- Zr3HfO8 (space group #25), under biaxial strain of +0.8% in the (100) plane: PET-MAD-S 1.6+D3(BJ) (machine-learned potential) strain energy 1.377 meV per atom, ⟨σ∥⟩ (tension positive) 2.397 GPa
- AgCs2SbCl6 double perovskite (space group #225), under biaxial strain of +1.5% in the (001) plane: GGA-PBE strain energy 1.818 meV per atom, ⟨σ∥⟩ (tension positive) 0.584 GPa